First-principles data

At the r2SCAN level, Ca2HfO4 in Pmc21, #26 shows a magnetic moment of 0.00 μB per atom. At the r2SCAN+U level, CoSc2O4 in P4122, #91 shows a formation energy of -3.10 eV per atom. According to r2SCAN, TiMnGe in Pnma has an average formation energy E_f for a vacancy set of 1.90 eV. According to DD-r2SCANH, K2Ca4Si8O21 in P-1 has a calculated bandgap of 8.72 eV. According to r2SCAN, Ti2TaAu3C2 in R-3m has a formation energy of -0.65 eV per atom. At the r2SCAN level, neutral v(O) in CaFe2O4-type BaGd2O4 (μ_O at the O-rich limit) shows a formation energy of 6.85 eV. At the r2SCAN level, ErTi31C31H in C2/m shows a cell volume per atom of 10.3 Å3/atom. At the r2SCAN level, Tm2Ni3Si5 in Ibam, #72 shows a bulk elastic modulus of 149 GPa. According to r2SCAN, the (312) surface of Lu12Zr11PO41N in P1 has a specific surface energy of 0.98 J/m². According to r2SCAN+U, Ni2MoO6 in Pbcn, #60 has a bulk elastic modulus of 194 GPa. According to r2SCAN, Sr2Ca3Si2N6 in C2/c has a formation energy of -1.32 eV per atom. At the r2SCAN level, Rh2Ge3Te3 in R-3 shows a formation energy of -0.42 eV per atom. At the r2SCAN level, MgHf3Zn2Al18 in Pmmm, #47 shows a density of 4.94 g/cc, a formation energy ΔEcp relative to the most competing phases of 45 meV per atom, a cohesive energy per atom of 3.88 eV per atom and an electronic density of states at the Fermi level N(EF) of 0.32 per eV per atom. At the PBEsol level, MgSi4C4O in P3m1 shows a cell volume per atom of 10.2 Å3/atom. According to r2SCAN, La2Hf2O7 pyrochlore(211) surface has a specific surface energy of 1.85 J/m². At the r2SCAN level, Ba2Ru3Ga8 in Cmmm shows a formation energy of -0.40 eV per atom. At the G₀W₀@r2SCAN level, MgCO3 in R32, #155 shows a calculated Eg (G0W0) of 9.09 eV. At the r2SCAN level, Cu3PaSe4 in P-43m shows a density of 6.07 g/cc, a formation energy ΔEcp relative to the most competing phases of 264 meV per atom and a cohesive energy per atom of 4.02 eV per atom. According to r2SCAN, Y2Ni2Sn(112) surface in Immm, #71 has a CH4 adsorption energy ΔE_ads in the molecular state from r2SCAN of -0.22 eV. At the r2SCAN+rVV10 level, the (100) surface of forsterite (Mg2SiO4) in Pnma shows an ionization potential (semilocal DFT) of 5.73 eV and a semi-local DFT electron affinity (EA) of 0.06 eV. At the r2SCAN level, BaSrSiO4(001) surface in Pnma, #62 shows a specific surface energy of 0.79 J/m². At the r2SCAN level, Ti5As4 in P63/mcm, #193 shows a density of 6.37 g/cc, a formation energy ΔEcp relative to the most competing phases of 123 meV per atom, a cohesive energy per atom of 4.79 eV per atom and an electronic density of states at the Fermi level N(EF) of 0.69 per eV per atom. According to r2SCAN, CsNdTe2 in R-3m, #166 has a modulus of rigidity of 16 GPa and a Young modulus of 40 GPa. At the r2SCAN+rVV10 level, Se8S(110) surface in C2, #5 shows a specific surface energy of 0.18 J/m². At the r2SCAN+rVV10 level, LiMgMnIn12Ga2As16(101) surface in Fmm2, #42 shows a specific surface energy of 0.78 J/m². According to r2SCAN, Li6PuZr2N6 in P-31m, #162 has a modulus of rigidity of 92 GPa and a Young modulus of 224 GPa. At the r2SCAN level, Ba2MoO4 in I4/mmm, #139 shows a largest local moment of 0.91 μB, a spontaneous magnetization of 0.00 T, an absolute value of the spin polarization at EF of 0.00 % and an energy gain of the FM state over the most stable alternative spin configuration of -59 meV per magnetic atom. At the r2SCAN+U level, Mg7NiO8(112) surface in P4/mmm, #123 shows a specific surface energy of 3.18 J/m². At the PBEsol level, Ti6GaC5Sb in P3m1 shows a modulus of rigidity of 122 GPa and a Young modulus of 300 GPa. At the r2SCAN level, Ni7Si in Fm-3m, #225 shows a formation energy of -0.20 eV per atom. According to r2SCAN, Hf2Ta2Ni4ZnSn3 in P-42m, #111 has a density of 10.83 g/cc, a formation energy ΔEcp relative to the most competing phases of 73 meV per atom and a cohesive energy per atom of 5.26 eV per atom. According to r2SCAN, NaZr6Ni3As7 in P-6m2, #187 has a magnetic moment of 0.00 μB per atom.